DFT results

## orthorhombic CaDy₂Ta₂WN₆ (3 1 0) surface [Cmcm]
r2SCAN meta-GGA results
work function: 3.05 eV

## tetragonal Ca₂LaGeN (1 0 1) surface [P4/mbm]
r2SCAN meta-GGA results
work function: 2.04 eV

## trigonal AcMg₂Bi₂ (011̄2) surface [P3̄m1]
r2SCAN+rVV10 results
work function: 3.56 eV

## tetragonal Sc₅SiSe₄ (3 1 0) surface [I4/m]
r2SCAN meta-GGA results
work function: 3.18 eV

## tetragonal Mg₅In₂Ga (1 1 1) surface [I4/mcm]
DFT-LDA results
work function: 4.00 eV

## tetragonal ErZr₂TaRu₄ (1 1 3) surface [P4/mmm]
r2SCAN meta-GGA results
work function: 3.77 eV

## orthorhombic germanium arsenide (1 0 0) surface [Pnnm]
r2SCAN meta-GGA results
work function: 4.90 eV

## tetragonal HfPd₂Ag₃ (0 0 1) surface [P4/mmm]
GGA-PBEsol results
work function: 3.97 eV